Calculated properties

1. hydrogen adatom on the Ir(111) surface precovered with 1.9 hfac per nm², 1.61 nm² cell, hfac: hexafluoroacetylacetonate: RPBE//rev-vdW-DF2 (remark: the same calculation in rev-vdW-DF2 missed its lab check on clean surfaces) formation energy (against H2(g)) -0.31 eV